DFT results

- ordered Sr0.75Ca0.25SbN in Cm: DFT-PBEsol mean atomic volume 23 Å³/atom
- LaRuSi3 in Fmm2: DFT-PBEsol mean atomic volume 18 Å³/atom